[PBEsol] PtPdNi2Si4 in Pm, No. 6, under biaxial strain of +0.8% in the (010) plane: DOS near E_F (about ±0.2 eV) = 0.268 states/eV per atom, mean in-plane normal stress in the tension-positive convention = 1.472 GPa
[PBE] NiRu in Pmm2, No. 25, cell parameters taken from NiFe: DOS near E_F (about ±0.2 eV) = 1.125 states/eV per atom
[LDA] CaBi2Pb in P4/mmm, No. 123, [100] axis strained uniaxially by +0.5%: DOS near E_F (about ±0.2 eV) = 0.583 states/eV per atom, average v_F = 6.842 10⁵ m/s, energy relative to the unstrained structure = 0.003 meV atom⁻¹, uniaxial stress σ (positive in tension) = 0.075 GPa
[LDA] Sr2TiRuO6 in P4/mmm, No. 123: DOS near E_F (about ±0.2 eV) = 0.382 states/eV per atom
[r2SCAN+rVV10] TbAu2In in Fm-3m: DOS near E_F (about ±0.2 eV) = 0.536 states/eV per atom, average v_F = 6.618 10⁵ m/s, spin polarization near the Fermi level = -36.48 %, maximum local spin moment = 5.863 μ_B
[r²SCAN] ZrTi2N3 in I4/mmm, +1% biaxial strain in the (001) plane: DOS near E_F (about ±0.2 eV) = 0.387 states/eV per atom, energy relative to the unstrained structure = 4.094 meV atom⁻¹, mean in-plane normal stress in the tension-positive convention = 6.078 GPa
[WC] LaRh3Si2 in P6/mmm, No. 191 (remark: doubtful): DOS near E_F (about ±0.2 eV) = 0.250 states/eV per atom
[PBEsol] Sr2Cu2SiGe in Pmm2, No. 25, under biaxial strain of +1% in the (001) plane: DOS near E_F (about ±0.2 eV) = 0.554 states/eV per atom, energy relative to the unstrained structure = 0.844 meV atom⁻¹, mean in-plane normal stress in the tension-positive convention = 0.791 GPa